Formula; Case; Theory; Remark; Result
low-density a-InGaZnO4 model with ρ = 5.24 g·cm⁻³; "O atom (neighbours Ga at 2.05 Å (which has 5 O), In at 2.16 Å (5 O), In at 2.21 Å (4 O), In at 2.23 Å (5 O); 2.44 Å from the defect) at an O vacancy (charge 0; the missing O was bonded to 2 In and 1 Ga; nearest metals In at 2.4 Å, In at 2.5 Å, Ga at 3.1 Å, Ga at 3.4 Å and In at 3.5 Å), 1 eV broadening, energies calibrated against the measured ZnO peak"; r2SCAN with half a core hole; "such values missed their lab check; a learned potential made the glass"; "onset of the O K-edge absorption (where the cross-section reaches 0.25 Mb) 531.63 eV; centroid of the O K-edge absorption (over 528 to 548 eV) 538.43 eV; peak energy of the O K-edge absorption (1st of 4 peaks) 533.6 eV; peak energy of the O K-edge absorption (2nd of 4 peaks) 537.0 eV; peak energy of the O K-edge absorption (3rd of 4 peaks) 542.1 eV; peak energy of the O K-edge absorption (4th of 4 peaks) 546.0 eV"
amorphous indium-gallium oxide (3:1 In:Ga); "O atom (neighbours Ga at 1.97 Å (which has 5 O), In at 2.24 Å (4 O), In at 2.24 Å (6 O), In at 2.28 Å (5 O); 2.61 Å from the defect) at an O vacancy (charge 0; the missing O was bonded to 3 In and 1 Ga; nearest metals In at 1.7 Å, In at 2.0 Å, Ga at 2.4 Å, In at 2.7 Å and In at 3.6 Å), 1 eV broadening, energies calibrated against the measured ZnO peak"; r2SCAN with a full core hole; "such values missed their lab check; a learned potential made the glass"; "onset of the O K-edge absorption (where the cross-section reaches 0.25 Mb) 531.84 eV; centroid of the O K-edge absorption (over 528 to 548 eV) 538.33 eV; peak energy of the O K-edge absorption (1st of 2 peaks) 533.6 eV; peak energy of the O K-edge absorption (2nd of 2 peaks) 538.4 eV"
amorphous gallium-zinc oxide (1:5 Ga:Zn); O atom (of those within 4 Å) whose 1s level changes most at an O vacancy (charge 0); LAK with a full core hole on r2SCAN geometries; "such values missed their lab check; a learned potential made the glass; some sites include a lasting rearrangement of the glass"; "onset of the O K-edge absorption (where the cross-section reaches 0.25 Mb, with 1 eV broadening, calibrated to ZnO's measured peak, mean over the 3 sites where it's bonded to 3 Zn) 531.34 eV; onset of the O K-edge absorption (where the cross-section reaches 0.25 Mb, with 1 eV broadening, calibrated to ZnO's measured peak, mean over the 9 sites where it's bonded to 4 Zn) 531.69 eV; centroid of the O K-edge absorption (over 528 to 548 eV, with 1 eV broadening, calibrated to ZnO's measured peak, mean over 28 sites) 538.65 eV; centroid of the O K-edge absorption (over 528 to 548 eV, with 1 eV broadening, calibrated to ZnO's measured peak, lowest of 28 sites) 538.37 eV; centroid of the O K-edge absorption (over 528 to 548 eV, with 1 eV broadening, calibrated to ZnO's measured peak, highest of 28 sites) 538.96 eV; scatter (1σ) of the centroid of the O K-edge absorption (over 28 sites) 0.14 eV"
amorphous 2:1:3 indium-gallium-zinc oxide; "O atom (neighbours Ga at 1.88 Å (which has 5 O), Zn at 2.02 Å (5 O), In at 2.21 Å (6 O), In at 2.38 Å (4 O); 3.44 Å from the defect) at an O vacancy (charge 0; the missing O was bonded to 1 In, 1 Ga and 2 Zn; nearest metals Zn at 1.7 Å, In at 1.7 Å, Ga at 2.0 Å, Zn at 2.4 Å and Zn at 3.5 Å), 1 eV broadening, energies calibrated against the measured ZnO peak"; r2SCAN with half a core hole; "such values missed their lab check; a learned potential made the glass; it may ionize in a larger cell; includes a lasting rearrangement of the glass"; "onset of the O K-edge absorption (where the cross-section reaches 0.25 Mb) 531.75 eV; centroid of the O K-edge absorption (over 528 to 548 eV) 538.56 eV; peak energy of the O K-edge absorption (1st of 3 peaks) 534.3 eV; peak energy of the O K-edge absorption (2nd of 3 peaks) 537.7 eV; peak energy of the O K-edge absorption (3rd of 3 peaks) 546.0 eV"
amorphous indium-gallium oxide (2:1 In:Ga); "O atom (of a hydroxyl; neighbours In at 2.10 Å (which has 6 O), In at 2.12 Å (6 O); H at 0.982 Å; 0.98 Å from the defect) at interstitial H (charge +1; as a hydroxyl; nearest metals In at 2.5 Å, In at 2.5 Å, In at 2.6 Å, In at 2.9 Å and Ga at 3.0 Å), 1 eV broadening, energies calibrated against the measured ZnO peak"; r2SCAN with a full core hole; "such values missed their lab check; a learned potential made the glass"; "onset of the O K-edge absorption (where the cross-section reaches 0.25 Mb) 533.11 eV; centroid of the O K-edge absorption (over 528 to 548 eV) 539.48 eV; peak energy of the O K-edge absorption (1st of 4 peaks) 534.3 eV; peak energy of the O K-edge absorption (2nd of 4 peaks) 538.4 eV; peak energy of the O K-edge absorption (3rd of 4 peaks) 541.6 eV; peak energy of the O K-edge absorption (4th of 4 peaks) 546.6 eV"
amorphous indium-zinc oxide (2:1 In:Zn); "O atom (neighbours Zn at 1.97 Å (which has 4 O), In at 2.20 Å (5 O), In at 2.27 Å (7 O), In at 2.37 Å (6 O); 2.76 Å from the defect) at an O vacancy (charge +2; the missing O was bonded to 3 In; nearest metals In at 2.1 Å, In at 2.6 Å, In at 3.4 Å, In at 3.5 Å and In at 3.5 Å), 1 eV broadening, energies calibrated against the measured ZnO peak"; r2SCAN with a full core hole; "such values missed their lab check; a learned potential made the glass"; "onset of the O K-edge absorption (where the cross-section reaches 0.25 Mb) 531.38 eV; centroid of the O K-edge absorption (over 528 to 548 eV) 537.93 eV; peak energy of the O K-edge absorption (1st of 2 peaks) 533.3 eV; peak energy of the O K-edge absorption (2nd of 2 peaks) 537.4 eV"
amorphous indium-zinc oxide (5:1 In:Zn); O atom (neighbours In at 2.14 Å (which has 5 O), In at 2.14 Å (6 O), In at 2.23 Å (6 O), In at 2.30 Å (6 O)), undefected host, quenched structure no. 6, broadening width 1 eV, energies corrected to reproduce the experimental peak in ZnO; r2SCAN with a full core hole; "such values missed their lab check; a learned potential made the glass"; "onset of the O K-edge absorption (where the cross-section reaches 0.25 Mb) 531.76 eV; centroid of the O K-edge absorption (over 528 to 548 eV) 538.05 eV; peak energy of the O K-edge absorption (1st of 2 peaks) 533.6 eV; peak energy of the O K-edge absorption (2nd of 2 peaks) 539.3 eV"
amorphous 2:3:1 indium-gallium-zinc oxide; "O atom (neighbours Ga at 1.90 Å (which has 5 O), Ga at 1.98 Å (4 O), In at 2.11 Å (5 O), Zn at 2.20 Å (5 O); 2.47 Å from the defect) at an O vacancy (charge 0; the missing O was bonded to 2 In and 2 Ga; nearest metals Ga at 1.6 Å, In at 1.8 Å, In at 2.5 Å, Ga at 2.8 Å and Zn at 2.9 Å), 1 eV broadening, energies calibrated against the measured ZnO peak"; r2SCAN with a full core hole; "such values missed their lab check; a learned potential made the glass"; "onset of the O K-edge absorption (where the cross-section reaches 0.25 Mb) 532.00 eV; centroid of the O K-edge absorption (over 528 to 548 eV) 538.48 eV; peak energy of the O K-edge absorption (1st of 4 peaks) 535.1 eV; peak energy of the O K-edge absorption (2nd of 4 peaks) 537.2 eV; peak energy of the O K-edge absorption (3rd of 4 peaks) 539.5 eV; peak energy of the O K-edge absorption (4th of 4 peaks) 545.5 eV"
amorphous 3:2:1 indium-gallium-zinc oxide; O atom (neighbours Ga at 1.85 Å (which has 4 O), Zn at 1.92 Å (5 O), In at 2.39 Å (5 O), In at 2.43 Å (6 O)), undefected host, quenched structure no. 8, broadening width 1 eV, energies corrected to reproduce the experimental peak in ZnO; r2SCAN with half a core hole; "such values missed their lab check; a learned potential made the glass"; "onset of the O K-edge absorption (where the cross-section reaches 0.25 Mb) 531.66 eV; centroid of the O K-edge absorption (over 528 to 548 eV) 538.83 eV; peak energy of the O K-edge absorption (1st of 2 peaks) 534.1 eV; peak energy of the O K-edge absorption (2nd of 2 peaks) 537.8 eV"
amorphous gallium-zinc oxide (1:2 Ga:Zn); O atom (neighbours Ga at 1.84 Å (which has 4 O), Zn at 2.05 Å (4 O), Zn at 2.05 Å (4 O), Zn at 2.09 Å (4 O)), undefected host, quenched structure no. 5, broadening width 1 eV, energies corrected to reproduce the experimental peak in ZnO; r2SCAN with a full core hole; "such values missed their lab check; a learned potential made the glass"; "onset of the O K-edge absorption (where the cross-section reaches 0.25 Mb) 532.56 eV; centroid of the O K-edge absorption (over 528 to 548 eV) 538.42 eV; peak energy of the O K-edge absorption (the only peak) 535.9 eV"
amorphous 3:1:1 indium-gallium-zinc oxide; O atom (neighbours Zn at 1.87 Å (which has 4 O), Ga at 1.92 Å (6 O), In at 2.03 Å (6 O)), undefected host, quenched structure no. 8, broadening width 1 eV, energies corrected to reproduce the experimental peak in ZnO; r2SCAN with a full core hole; "such values missed their lab check; a learned potential made the glass"; "onset of the O K-edge absorption (where the cross-section reaches 0.25 Mb) 531.90 eV; centroid of the O K-edge absorption (over 528 to 548 eV) 538.71 eV; peak energy of the O K-edge absorption (1st of 4 peaks) 534.1 eV; peak energy of the O K-edge absorption (2nd of 4 peaks) 537.2 eV; peak energy of the O K-edge absorption (3rd of 4 peaks) 539.5 eV; peak energy of the O K-edge absorption (4th of 4 peaks) 540.9 eV"
amorphous 1:1:4 indium-gallium-zinc oxide; O atom (neighbours Ga at 1.82 Å (which has 4 O), Zn at 1.88 Å (4 O), Zn at 1.96 Å (4 O)), undefected host, quenched structure no. 6, broadening width 1 eV, energies corrected to reproduce the experimental peak in ZnO; r2SCAN with half a core hole; "such values missed their lab check; a learned potential made the glass"; "onset of the O K-edge absorption (where the cross-section reaches 0.25 Mb) 532.01 eV; centroid of the O K-edge absorption (over 528 to 548 eV) 539.13 eV; peak energy of the O K-edge absorption (1st of 2 peaks) 534.3 eV; peak energy of the O K-edge absorption (2nd of 2 peaks) 537.4 eV"
amorphous 1:2:1 indium-gallium-zinc oxide; O atom (neighbours Zn at 1.95 Å (which has 4 O), Ga at 1.95 Å (5 O), Ga at 2.02 Å (5 O), Zn at 2.03 Å (4 O)), undefected host, quenched structure no. 8, broadening width 1 eV, energies corrected to reproduce the experimental peak in ZnO; r2SCAN with a full core hole; "such values missed their lab check; a learned potential made the glass"; "onset of the O K-edge absorption (where the cross-section reaches 0.25 Mb) 532.90 eV; centroid of the O K-edge absorption (over 528 to 548 eV) 538.80 eV; peak energy of the O K-edge absorption (1st of 4 peaks) 534.5 eV; peak energy of the O K-edge absorption (2nd of 4 peaks) 536.4 eV; peak energy of the O K-edge absorption (3rd of 4 peaks) 540.7 eV; peak energy of the O K-edge absorption (4th of 4 peaks) 545.1 eV"
amorphous Ga2O3; O atom (neighbours Ga at 1.80 Å (which has 4 O), Ga at 1.83 Å (4 O), Ga at 1.92 Å (5 O)), undefected host, quenched structure no. 5, broadening width 1 eV, energies corrected to reproduce the experimental peak in ZnO; r2SCAN with half a core hole; "such values missed their lab check; a learned potential made the glass"; "onset of the O K-edge absorption (where the cross-section reaches 0.25 Mb) 533.10 eV; centroid of the O K-edge absorption (over 528 to 548 eV) 539.70 eV; peak energy of the O K-edge absorption (1st of 3 peaks) 535.4 eV; peak energy of the O K-edge absorption (2nd of 3 peaks) 539.9 eV; peak energy of the O K-edge absorption (3rd of 3 peaks) 543.3 eV"
amorphous 5:1:3 indium-gallium-zinc oxide; "O atom (neighbours Ga at 1.85 Å (which has 4 O), Zn at 2.04 Å (4 O), In at 2.11 Å (5 O), Zn at 2.26 Å (4 O); 3.52 Å from the defect) at an O vacancy (charge +2; the missing O was bonded to 1 In, 1 Ga and 1 Zn; nearest metals Ga at 1.8 Å, Zn at 2.1 Å, In at 2.4 Å, Zn at 3.3 Å and In at 3.4 Å), 1 eV broadening, energies calibrated against the measured ZnO peak"; r2SCAN with a full core hole; "such values missed their lab check; a learned potential made the glass"; "onset of the O K-edge absorption (where the cross-section reaches 0.25 Mb) 532.19 eV; centroid of the O K-edge absorption (over 528 to 548 eV) 538.39 eV; peak energy of the O K-edge absorption (1st of 4 peaks) 535.0 eV; peak energy of the O K-edge absorption (2nd of 4 peaks) 536.5 eV; peak energy of the O K-edge absorption (3rd of 4 peaks) 542.1 eV; peak energy of the O K-edge absorption (4th of 4 peaks) 543.9 eV"
amorphous indium-gallium oxide (1:2 In:Ga); "O atom (neighbours Ga at 1.83 Å (which has 4 O), Ga at 1.85 Å (4 O), In at 2.53 Å (6 O); 2.79 Å from the defect) at an O vacancy (charge +2; the missing O was bonded to 1 In and 3 Ga; nearest metals Ga at 1.8 Å, Ga at 2.3 Å, In at 2.8 Å, Ga at 3.2 Å and Ga at 3.5 Å), 1 eV broadening, energies calibrated against the measured ZnO peak"; r2SCAN with half a core hole; "such values missed their lab check; a learned potential made the glass"; "onset of the O K-edge absorption (where the cross-section reaches 0.25 Mb) 531.97 eV; centroid of the O K-edge absorption (over 528 to 548 eV) 538.71 eV; peak energy of the O K-edge absorption (1st of 3 peaks) 533.7 eV; peak energy of the O K-edge absorption (2nd of 3 peaks) 536.6 eV; peak energy of the O K-edge absorption (3rd of 3 peaks) 539.6 eV"